Calculated properties

Sn2TiTe6 in P-3m1 / r²SCAN+D3(BJ) / ρ_calc: 6.295 g/cc / average nearest-neighbor distance: 2.889 Å / cell parameter a: 4.027 Å / c lattice constant: 19.74 Å / average nearest-neighbor distance at the 6-coordinate Sn site: 2.926 Å